Calculated properties

At the r²SCAN level, Bi1 La1 Na2 S1 Te3 (Pm) shows a ρ of 5.266 g/cm3, a ⟨d_NN⟩ of 2.994 angstrom, a lattice parameter a of 7.795 angstrom, a unit-cell parameter b of 4.426 angstrom, a lattice parameter c of 7.872 angstrom and an angle between the a and c axes of the conventional cell of 110.1 °.
According to r²SCAN, Al1 In1 O7 Si2 (C2) has a ρ of 4.388 g/cm3, a ⟨d_NN⟩ of 1.690 angstrom, a lattice parameter a of 6.401 angstrom, a unit-cell parameter b of 8.173 angstrom, a lattice parameter c of 4.597 angstrom and an angle between the a and c axes of the conventional cell of 102.7 °.
At the r²SCAN level, Cu2 Hg1 Pb1 Te4 (I-42m) shows a ρ of 6.965 g/cm3, a ⟨d_NN⟩ of 2.658 angstrom, a lattice parameter a of 6.295 angstrom, a lattice parameter c of 12.58 angstrom and an average nearest-neighbor distance at the 4-coordinate Pb site of 2.928 angstrom.
At the r²SCAN level, Ba1 Cu1 Si1 Zn1 (R3m) shows a ρ of 5.492 g/cm3, a ⟨d_NN⟩ of 2.675 angstrom, a lattice parameter a of 4.180 angstrom, a lattice parameter c of 17.64 angstrom and an average nearest-neighbor distance at the 6-coordinate Zn site of 2.571 angstrom.
At the r2SCAN+D3(BJ) level, Se6 Sn2 Te1 (P-31m) shows a ρ of 5.743 g/cm3, a ⟨d_NN⟩ of 2.727 angstrom, a lattice parameter a of 6.691 angstrom, a lattice parameter c of 6.256 angstrom and a mean interatomic distance between selenium and its 3 nearest neighbouring atoms of 2.746 angstrom.
According to r²SCAN, Ag2 P1 Rb1 S4 (I-42m) has a ρ of 4.095 g/cm3, a ⟨d_NN⟩ of 2.346 angstrom, a lattice parameter a of 6.674 angstrom, a lattice parameter c of 8.383 angstrom and an average nearest-neighbor distance at the 4-coordinate Ag site of 2.622 angstrom.
According to PBEsol, WAlN2 (P3m1) has a ρ of 9.007 g/cm3, a ⟨d_NN⟩ of 1.893 angstrom, a lattice parameter a of 2.969 angstrom, a lattice parameter c of 5.767 angstrom and an average nearest-neighbor distance at the 4-coordinate Al site of 1.849 angstrom.
According to r²SCAN, Al3 As4 In3 N2 (P3m1) has a ρ of 4.971 g/cm3, a ⟨d_NN⟩ of 2.297 angstrom, a lattice parameter a of 3.864 angstrom, a lattice parameter c of 19.46 angstrom and an average nearest-neighbor distance at the 4-coordinate N site of 2.209 angstrom.
At the r²SCAN level, Fe1 In2 Pd1 Ti2 Zn2 (P-4m2) (remark: doubtful) shows a ρ of 8.036 g/cm3, a ⟨d_NN⟩ of 2.736 angstrom, a lattice parameter a of 4.500 angstrom, a lattice parameter c of 6.311 angstrom and an average nearest-neighbor distance at the 8-coordinate Fe site of 2.727 angstrom.
At the r²SCAN level, H4 Se1 Y2 (R-3m) shows a ρ of 4.922 g/cm3, a ⟨d_NN⟩ of 2.302 angstrom, a lattice parameter a of 3.764 angstrom, a lattice parameter c of 21.52 angstrom and an average nearest-neighbor distance at the 14-coordinate Se site of 2.998 angstrom.
According to HSE06, As1 Br3 I2 Sn4 (C2/m) has a ρ of 4.852 g/cm3, a ⟨d_NN⟩ of 3.006 angstrom, a lattice parameter a of 19.35 angstrom, a unit-cell parameter b of 4.371 angstrom, a lattice parameter c of 8.660 angstrom and an angle between the a and c axes of the conventional cell of 102.8 °.
According to r²SCAN, C1 Ge2 Si2 (R3m) has a ρ of 4.200 g/cm3, a ⟨d_NN⟩ of 2.137 angstrom, a lattice parameter a of 3.595 angstrom, a lattice parameter c of 45.23 angstrom and an average nearest-neighbor distance at the 4-coordinate C site of 2.099 angstrom.
At the HSE06+D3 level, rubidium hexachlorozirconate (R-3) shows a ρ of 2.896 g/cm3, a ⟨d_NN⟩ of 2.721 angstrom, a lattice parameter a of 7.273 angstrom, a lattice parameter c of 17.83 angstrom and an average nearest-neighbor distance at the 6-coordinate Rb site of 3.630 angstrom. In the lab, Rb2ZrCl6 (Fm-3m) shows a density of 2.94 g/cm³ (298 K).
According to r²SCAN, N2 Ta1 V1 (P321) has a ρ of 10.39 g/cm3, a ⟨d_NN⟩ of 2.005 angstrom, a lattice parameter a of 5.070 angstrom, a lattice parameter c of 5.596 angstrom and a V-site bond distance averaged over the first neighbor shell of 2.068 angstrom.
At the PBEsol level, C40 TaGe2 (P6422) shows a ρ of 11.42 g/cm3, a ⟨d_NN⟩ of 2.652 angstrom, a lattice parameter a of 4.942 angstrom, a lattice parameter c of 6.730 angstrom and an average nearest-neighbor distance at the 14-coordinate Ge site of 2.935 angstrom. Measurements on it find a density of 11.392 g/cm³ (CrSi2 type, X-ray density) and a = 4.95, c = 6.74 Å (hexagonal).
At the r²SCAN level, NbO2 (Pa-3) shows a ρ of 6.428 g/cm3, a ⟨d_NN⟩ of 2.065 angstrom, a lattice parameter a of 5.053 angstrom and an average nearest-neighbor distance at the 6-coordinate Nb site of 2.065 angstrom. Measurements on NbO2 (tetragonal, I41/a) find a density of 5.9 g/cm³ (theoretical density).